At the LDA level, LaFBr2 (R3m) shows a theoretical minimum direct energy gap of 3.609 eV.